{"formula": "NaCaCrF6", "sg": "P6322", "xc": "GGA-PBEsol", "remark": "the magnetic order is undecided", "net magnetization [μB/atom]": 0.3}
{"formula": "cubic magnesium monosulfide (MgS)", "sg": "Pm3̄n", "xc": "GGA-PBE", "net magnetization [μB/atom]": 0.0}